Calculated properties

With r²SCAN, we obtain for 1T-niobium(IV) selenide a calculated band gap Eg of 0.00 eV. As measured, NbSe2 (2H, P63/mmc) has a band gap of 0 eV (a metal, no gap).

With PBEsol+DMFT, we obtain for SrIrRhB2 in P2/c (2:2 superlattice) a calculated band gap Eg of 0.00 eV.

With HSE06, we obtain for ordered Mg0.5Cd0.5Te0.5Se0.5 in P4mm (4:4 superlattice) a calculated band gap Eg of 0.00 eV.

With HSE06+D3(BJ), we obtain for ordered ZrSSe0.75Te0.25 in P3m1 a calculated band gap Eg of 0.00 eV.